W deformed by −1% (glide) and +1% (normal) by VASP (PBE) with frozen cores -> modulus of elasticity in shear 148 GPa, shear modulus ½(C_11 − C_12) 156 GPa, Peierls stress σP 1.14 GPa
tetragonal RhV [P4/mmm, no. 123], (101) slab by learned potential, on a structure that it relaxed and DFT didn't -> MLIP adsorption energy E_ads of H at the MLIP-relaxed geometry -0.84 eV, MLIP adsorption energy E_ads of N at the MLIP-relaxed geometry -1.32 eV, ΔE_ads(H*) − ΔE_ads(N*) (MLFF energies, MLFF-optimised structures) 0.47 eV
Si: silicon with 1 B and 3 N added, and 3 Si removed, structure e08ebe by our DFT code (PBEsol) -> energy difference ΔE with respect to the starting configuration 0.30 eV
Ag2SbTeO7 [Imma], neutral O vacancy by DFT (r2SCAN) -> change in net magnetic moment per vacancy -1.98 Bohr magnetons
orthorhombic Ba3Li4As4 [Immm, no. 71], (110) slab by r²SCAN+rVV10 -> E_surf 0.67 J/m^2
orthorhombic WUO6 [Amm2, no. 38] by r²SCAN+D4 -> atomic volume 16.1 Å^3/atom
hexagonal AuKGe [P6_3/mmc, no. 194] by DFT (PBE) -> atomic volume 29.5 Å^3/atom
AgGaSnS4 [I-4] by r²SCAN+rVV10 -> ρ 4.26 g cm⁻³, energy above the lowest-energy combination of other phases 37 meV per atom, atomization energy per atom 3.68 eV per atom
Na2WO4 [Fd-3m] by DFT (PBEsol) -> net magnetic moment μ 0.00 μB/atom
tetragonal LiAsF6 [P4_2/m, no. 84], (101) slab by r²SCAN+rVV10 -> E_surf 0.18 J/m^2
LAU-type GeO2 at 202 K and 1 bar, Kr alone by VASP (PBE-TS) -> diffusion barrier height 13.6 RT, log10 of the Henry coefficient in mmol g⁻¹ bar⁻¹ 2.67
rhombohedral YRbSe2 [R-3m, no. 166] by r²SCAN+rVV10 -> formation energy from the elements -2.04 eV per atom
tetragonal AlLiTe2 [I-42d, no. 122], Sb_Te by the study of a defect (r²SCAN+rVV10, against HSE06's band edges) -> defect formation enthalpy at mid-gap EF under the growth conditions most favourable to the defect 1.00 eV
tetragonal Au3Sc4BaSb [P4/nmm, no. 129] by DFT (r2SCAN) -> net magnetic moment μ 0.00 μB/atom
cubic Ga3IrMg [Pm-3m, no. 221] by DFT (r2SCAN) -> formation energy from the elements -0.35 eV per atom
LaThPbSb [Pmm2] by DFT (PBEsol) -> atomic volume 33.0 Å^3/atom